{"formula": "RuAl2(100) slab", "sg": "Fddd, #70", "case": "5.9 Å film", "xc": "HSE06", "work function Φ [eV]": 4.42}
{"formula": "MnPdTe2", "sg": "R3m, #160", "case": "two-dimensional (2D) nanosheet, 3 layers", "xc": "LDA", "remark": "doubtful", "work function Φ [eV]": 4.95}
{"formula": "CrRu3(100) slab", "sg": "Imm2, #44", "case": "5.3 Å film", "xc": "HSE06", "work function Φ [eV]": 4.61}
{"formula": "Hf2RuSi2", "sg": "C2/m", "case": "(010) surface, 4.0 Å film", "xc": "HISS", "work function Φ [eV]": 4.41}
{"formula": "MgScZr2", "case": "(110) film, about 9 Å thick, with Li for the outermost Mg", "xc": "r²SCAN", "work function Φ [eV]": 3.46}
{"formula": "Co2Al3", "sg": "R-3m", "case": "(10-11) surface, 4.7 Å film", "xc": "r²SCAN+rVV10", "work function Φ [eV]": 4.17}
{"formula": "chromium aluminum carbide (Cr2AlC)", "sg": "R-3m, #166", "case": "(11-20) face, 8.4 Å film", "xc": "HSE12s", "remark": "doubtful", "work function Φ [eV]": 3.78}
{"formula": "MgYSc(100) slab", "sg": "P4/nmm, #129", "case": "6.7 Å film", "xc": "r²SCAN", "work function Φ [eV]": 3.13}
{"formula": "Co3PdNi2(11-20) slab", "sg": "P-6m2, #187", "case": "5.1 Å film", "xc": "r²SCAN", "work function Φ [eV]": 4.45}
{"formula": "Ba2SrSn2Sb4(010) slab", "sg": "C2/m, #12", "case": "10.7 Å film", "xc": "PBEsol", "work function Φ [eV]": 3.31}
{"formula": "HfCoGe(001) slab", "sg": "Pnma, #62", "case": "3.6 Å film", "xc": "HISS", "work function Φ [eV]": 3.68}
{"formula": "YAuCuIn", "case": "(110) film, about 10 Å thick", "xc": "rev-vdW-DF2", "work function Φ [eV]": 3.98}
{"formula": "Sc4Ir2Si", "case": "slab model of the (0001) surface, about 15 Å thick (on the ordered crystal's own axes)", "xc": "PBEsol", "work function Φ [eV]": 2.67}
{"formula": "triiron aluminide (Fe3Al)", "sg": "I4/mmm, #139", "case": "(100) face, 6.0 Å film", "xc": "r²SCAN", "work function Φ [eV]": 4.86}
{"formula": "Ti2Nb3N5(110) slab", "sg": "I4/mmm, #139", "case": "8.6 Å film", "xc": "LDA", "work function Φ [eV]": 3.18}
{"formula": "La2RhAl4Ge2(100) slab", "sg": "I4/mmm, #139", "case": "4.3 Å film", "xc": "N12", "work function Φ [eV]": 3.29}
{"formula": "TaNi4Ga(010) slab", "sg": "C2/m, #12", "case": "3.9 Å film", "xc": "r²SCAN+rVV10", "work function Φ [eV]": 4.75}
{"formula": "niobium sesquioxide (Nb2O3)", "sg": "C2/c, #15", "case": "(001) face, 9.2 Å film", "xc": "PBEsol", "work function Φ [eV]": 3.87}
{"formula": "thorium monoantimonide (ThSb)", "sg": "Pm-3m, #221", "case": "(110) face, 13.5 Å film", "xc": "r²SCAN+SOC", "work function Φ [eV]": 3.52}
{"formula": "PtAgBi2(10-10) slab", "sg": "P-3m1, #164", "case": "3.8 Å film", "xc": "HSE12", "remark": "doubtful", "work function Φ [eV]": 4.52}
{"formula": "HfPo(11-20) slab", "sg": "P63/mmc, #194", "case": "9.3 Å film", "xc": "HSE06", "work function Φ [eV]": 3.61}
{"formula": "HfV2P(100) slab", "sg": "Cmcm, #63", "case": "8.3 Å film", "xc": "r²SCAN", "work function Φ [eV]": 3.55}
{"formula": "LaPdGeP(100) slab", "sg": "P4/nmm, #129", "case": "12.5 Å film", "xc": "vdW-DF-cx", "work function Φ [eV]": 3.59}
{"formula": "Ca3Zn2Si4(010) slab", "sg": "C2/m, #12", "case": "8.2 Å film", "xc": "LDA", "work function Φ [eV]": 3.72}